First-principles data

DFT (r2SCAN) run on Al4BC (P3m1, no. 156) finished: incompressibility = 111 GPa
DFT (r2SCAN) run on Co3CuBeSi3 (R3, no. 146) finished: incompressibility = 213 GPa
DFT (r2SCAN) run on YFeC2 (Amm2, no. 38) finished: incompressibility = 153 GPa
r²SCAN+U run on Ho2CrO5 (Pnma, no. 62) finished: incompressibility = 151 GPa
r²SCAN+rVV10 run on MgSb2S4 (Pnma, no. 62) finished: incompressibility = 37 GPa
r²SCAN+D4 run on Sb2Po2Te (R-3m, no. 166) finished: incompressibility = 34 GPa
r²SCAN+U run on ferroferric oxide (Fe3O4) (Cc, no. 9) finished: incompressibility = 172 GPa; vs observed: Fe3O4 (Fd-3m): bulk modulus = 183.4 GPa
DFT (r2SCAN) run on chromium gallium carbide (Cr2GaC) (P63/mmc, no. 194) finished: incompressibility = 145 GPa; vs observed: bulk modulus = 188 GPa (MAX phase)